crystal, space group, case, theory, remark, result
NbMoN2, P63/mmc, "(11-20) surface, 7.2 Å film", DFT (r2SCAN), -, electronic density of states near the Fermi level (within about 0.2 eV) 0.609 states/eV per atom
FeRh5Pt4, P4/mmm, -, vdW-DF-cx, not the ground state, electronic density of states near the Fermi level (within about 0.2 eV) 1.546 states/eV per atom; spin polarisation in the vicinity of the Fermi level 3.91 %; highest spin magnetic moment among all atomic sites 2.389 μB
(10-10)-oriented Ba2MgAu6Al surface, R-3m, 7.9 Å slab, DFT (LDA), -, electronic density of states near the Fermi level (within about 0.2 eV) 0.376 states/eV per atom
(001)-oriented Mg2Au3Ag4 surface, C2/m, 8.1 Å slab, DFT (PBEsol), -, electronic density of states near the Fermi level (within about 0.2 eV) 0.342 states/eV per atom
(10-10)-oriented Sc6FeSe2 surface, P-62m, 19.0 Å slab, DFT (r2SCAN), "doubtful: the cells may differ in a second way, such as a distortion that only some of them made, so their differences needn't come from the stated change", electronic density of states near the Fermi level (within about 0.2 eV) 0.914 states/eV per atom
Sc2HfZn6, P6/mmm, -, MS-PBEl, -, electronic density of states near the Fermi level (within about 0.2 eV) 0.700 states/eV per atom
(010)-oriented FeGaGe surface, Fddd, 8.5 Å slab, hybrid DFT (HSE06), -, electronic density of states near the Fermi level (within about 0.2 eV) 0.317 states/eV per atom; spin polarisation in the vicinity of the Fermi level -11.61 %; highest spin magnetic moment among all atomic sites 2.840 μB
(110)-oriented Heusler MnRu2Sn surface, -, 6.5 Å slab, DFT (r2SCAN), not the ground state, electronic density of states near the Fermi level (within about 0.2 eV) 0.895 states/eV per atom; highest spin magnetic moment among all atomic sites 4.051 μB
(0001)-oriented La2Pd6B surface, P-3m1, 10.6 Å slab, DFT (PBEsol), -, electronic density of states near the Fermi level (within about 0.2 eV) 0.275 states/eV per atom
Ti2Ta2NbRu5, P4/mmm, "(110) surface, 8.6 Å film", DFT (r2SCAN), -, electronic density of states near the Fermi level (within about 0.2 eV) 0.650 states/eV per atom
(100)-oriented tetragonal antiperovskite Cr3NAs surface, -, 7.9 Å slab, r²SCAN+rVV10, "doubtful: the cells may be in different spin or electronic states, so their differences needn't come from the stated change", electronic density of states near the Fermi level (within about 0.2 eV) 0.387 states/eV per atom; spin polarisation in the vicinity of the Fermi level 48.05 %; highest spin magnetic moment among all atomic sites 2.745 μB
Ir2Rh, I41/amd, "(001) surface, 22.9 Å film", optB86b-vdW, -, electronic density of states near the Fermi level (within about 0.2 eV) 1.134 states/eV per atom
ordered Hf0.5Zr2.5Ru2, P4/mmm, -, DFT (PBEsol), -, electronic density of states near the Fermi level (within about 0.2 eV) 0.530 states/eV per atom
SrMg2Ag2Sn2, R-3m, -, DFT (LDA), -, electronic density of states near the Fermi level (within about 0.2 eV) 0.231 states/eV per atom
SrCuMnTe3, P21/m, "(010) surface, 8.3 Å film", DFT (r2SCAN), -, electronic density of states near the Fermi level (within about 0.2 eV) 0.318 states/eV per atom; spin polarisation in the vicinity of the Fermi level 96.00 %; highest spin magnetic moment among all atomic sites 4.242 μB
YIn6, -, "thin (100)-oriented layer, approximately 10 Å thick", DFT (PBEsol), doubtful, electronic density of states near the Fermi level (within about 0.2 eV) 0.534 states/eV per atom
NbSnSe4, C2/m, -, r²SCAN+D3(BJ), -, electronic density of states near the Fermi level (within about 0.2 eV) 0.411 states/eV per atom
PdZn3, Pm-3m, "(111) surface, 8.8 Å film", WC, -, electronic density of states near the Fermi level (within about 0.2 eV) 0.465 states/eV per atom
(110)-oriented Ag9Cu surface, P4/m, 13.5 Å slab, DFT (r2SCAN), -, electronic density of states near the Fermi level (within about 0.2 eV) 0.274 states/eV per atom
(110)-oriented Sc5CoAg4 surface, P4/mmm, 6.9 Å slab, hybrid DFT (HSE06), -, electronic density of states near the Fermi level (within about 0.2 eV) 0.617 states/eV per atom; highest spin magnetic moment among all atomic sites 1.786 μB
Zr3Ir2RhGa3, P-62m, "(10-10) surface, 12.4 Å film", hybrid DFT (HSE06), -, electronic density of states near the Fermi level (within about 0.2 eV) 0.432 states/eV per atom
Ca2PdAu, -, "thin (010)-oriented layer, ~9 Å thick, indexed on the ordered crystal's axes", DFT (PBEsol), doubtful, electronic density of states near the Fermi level (within about 0.2 eV) 0.491 states/eV per atom
AgCu8, R-3, "(10-11) surface, 7.6 Å film", hybrid DFT (HSE06), -, electronic density of states near the Fermi level (within about 0.2 eV) 0.244 states/eV per atom
(001)-oriented ScZnIn2 surface, Cmcm, 9.9 Å slab, DFT (PBEsol), -, electronic density of states near the Fermi level (within about 0.2 eV) 0.746 states/eV per atom